Calculated properties

compound, space group, system, method, remark, result
Ti3Pt, Pm-3n, -, DFT-PBEsol, -, N(E) within ~0.4 eV of EF 1.206 states/eV per atom; VRH shear modulus G 64.50 GPa; isotropic Young's modulus in the Voigt–Reuss–Hill (VRH) scheme 172.1 GPa; c11 275.2 GPa; c12 121.0 GPa; c44 57.24 GPa
MnCu14Zn, Amm2, "neutral Cu vacancy (site 6 of 7), 48-atom cell", r2SCAN+rVV10, -, N(E) within ~0.4 eV of EF 0.337 states/eV per atom; spin polarization near the Fermi level -14.19 %; cell spin magnetic moment 12.72 μ_B; largest on-site spin moment 3.974 μ_B
Ti2IrRhCo2Al2, P-4m2, "neutral Al_Co (site 1 of 2), 32-atom cell", DFT-PBEsol, -, N(E) within ~0.4 eV of EF 0.577 states/eV per atom; spin polarization near the Fermi level 26.65 %; cell spin magnetic moment 7.739 μ_B; largest on-site spin moment 1.006 μ_B
LaCoPdSb2, Cmme, "Ni_Co, 1 in 6", HSE03, -, N(E) within ~0.4 eV of EF 0.350 states/eV per atom
Te3As4, R-3m, -, HSEsol, doubtful, N(E) within ~0.4 eV of EF 0.173 states/eV per atom
MgMnAu2, P4/mmm, "Zn_Mn, 1 in 8", DFT (r2SCAN), -, N(E) within ~0.4 eV of EF 0.332 states/eV per atom; spin polarization near the Fermi level -18.85 %; cell spin magnetic moment 30.82 μ_B; largest on-site spin moment 4.311 μ_B
Co3Cu4Al, P3m1, "Pt_Co (site 2 of 3), 16.7% Pt", WC, -, N(E) within ~0.4 eV of EF 0.712 states/eV per atom; spin polarization near the Fermi level -50.03 %; cell spin magnetic moment 8.338 μ_B; largest on-site spin moment 1.706 μ_B
Mg2Pd9Au, P4/mmm, -, DFT (r2SCAN), -, N(E) within ~0.4 eV of EF 0.805 states/eV per atom
CrCuAl, P4/nmm, -, DFT (LDA), -, N(E) within ~0.4 eV of EF 0.471 states/eV per atom
SnPt4S7Se3, P3m1, "Al_Pt (site 3 of 4), 1 in 12", rev-vdW-DF2, -, N(E) within ~0.4 eV of EF 0.169 states/eV per atom
Ti6Mo3WRh2, I4mm, -, SG4, -, N(E) within ~0.4 eV of EF 0.982 states/eV per atom; energy relative to the composition-weighted average of Ti3Mo2Rh and Ti3W2Rh in their P4/mmm forms 0.877 meV per atom
Mn5Si3-type Zr5Si3, -, "Ta_Zr (8-fold site), 1 in 20", SCAN+rVV10, -, N(E) within ~0.4 eV of EF 0.486 states/eV per atom
Ti2FeIr2PdGa2, P-4m2, -, DFT (r2SCAN), -, N(E) within ~0.4 eV of EF 0.400 states/eV per atom
IrCoZn6, Pmm2, "neutral Zn vacancy (site 1 of 4), 32-atom cell", hybrid DFT (HSE06), -, N(E) within ~0.4 eV of EF 0.310 states/eV per atom
TaNb3Mo4, Pmmm, "neutral Mo vacancy (next to 4 Nb and 4 Ta), 32-atom cell", r2SCAN+SOC, -, N(E) within ~0.4 eV of EF 0.765 states/eV per atom
In3Te4, R-3m, "Sn substituting for In (site 1 of 2), 1 in 12", DFT (r2SCAN), doubtful, N(E) within ~0.4 eV of EF 0.213 states/eV per atom
La2MnAuN, P4/mmm, "Co_Mn, 25% Co", PBEsol+SOC, doubtful, N(E) within ~0.4 eV of EF 0.882 states/eV per atom; cell spin magnetic moment 5.595 μ_B; largest on-site spin moment 2.848 μ_B; max. abs. orbital moment on a single atom 0.055 μ_B
Au3Ag2, P4/m, "neutral Ag-on-Au antisite (next to 8 Ag and 4 Au), 30-atom cell", DFT-PBEsol, -, N(E) within ~0.4 eV of EF 0.248 states/eV per atom
NbIr8, I4/mmm, "neutral V_Ir (next to 11 Ir and 1 Nb), 27-atom cell", hybrid DFT (HSE06), -, N(E) within ~0.4 eV of EF 0.700 states/eV per atom
ε-tantalum(III) nitride, P-62m, "Cr_Ta (6-fold site), 5.56% Cr", TASK, "doubtful: the cells may differ in a second way, such as a distortion that only some of them made, so their differences needn't come from the stated change", N(E) within ~0.4 eV of EF 0.142 states/eV per atom; spin polarization near the Fermi level 39.84 %; cell spin magnetic moment 2.439 μ_B; largest on-site spin moment 3.055 μ_B
USbTe, P4/nmm, "neutral V_U, 24-atom cell", PBEsol+SOC, -, N(E) within ~0.4 eV of EF 1.638 states/eV per atom; largest on-site spin moment 1.755 μ_B; max. abs. orbital moment on a single atom 2.955 μ_B
Zr4PdAg, P4/mmm, -, r2SCAN+SOC, -, N(E) within ~0.4 eV of EF 0.591 states/eV per atom
Sr2Ta5O9, P4/mmm, "neutral V_O (site 1 of 4), 32-atom cell", DFT (r2SCAN), -, N(E) within ~0.4 eV of EF 0.242 states/eV per atom
Y2Ir3CoGa4, P-4m2, "neutral V_Ir (4-fold site), 30-atom cell", HISS, -, N(E) within ~0.4 eV of EF 0.380 states/eV per atom